First-principles data

V3Nb in P4/mmm, on the lattice of V3W; HSE06; computed electronic band gap 0.0 eV
LaZnSi in Imma; r²SCAN+rVV10; computed electronic band gap 0.0 eV
BaZn5 in P6/mmm; LDA (VWN); N(E) within ~0.2 eV of E_F 0.478 states/eV per atom
BaLaZn2Si2 in P-3m1, +1% biaxial strain in the (0001) plane; HSE06; computed electronic band gap 0.0 eV
AuBiOTe in P4/nmm, in the unit cell of AgBiOTe; MACE-MPA-0 (machine-learned potential) (remark: without LO-TO splitting); maximum zone-center phonon frequency (no LO-TO splitting) 352 1/cm
Ag2Ga2Se3Te in R3m; r²SCAN+D3(BJ); mean atomic volume 27 Å3/atom
Al2C2HfV3 in P3m1; HSE06; computed electronic band gap 0.0 eV
CaThIBr5 in P1; HSE06+D3(BJ); mean atomic volume 36 Å3/atom
SnFe3Ge2 in P6/mmm; HISS; computed electronic band gap 0.0 eV
α-PtTi, shear strain of +1.12% between the [100] and [010] directions; PET-OMat-S (machine-learned potential); minimum optical phonon frequency ω_min at the Γ point (imaginary modes negative) 66.30 1/cm
CaO2 in Cmcm; PBEsol; mean atomic volume 14 Å3/atom
AsGa; r²SCANh; computed electronic band gap 1.5 eV; vs measured: band gap = 1.4 eV (300 K)